Q: What does HISS give for V_O near the interface of orthorhombic Hf0.5Zr0.5O2 with its (100) face on amorphous SiO2 (4.6 Å into the amorphous SiO2 from interface 2, at a site bonded to 2 Si) (remark: one site in one model; a metastable level in HSE06; the same calculation in HSE06 missed its lab check)?
A: The ε(+1/0) above the valence band of orthorhombic-phase Hf0.5Zr0.5O2 is 1.40 eV.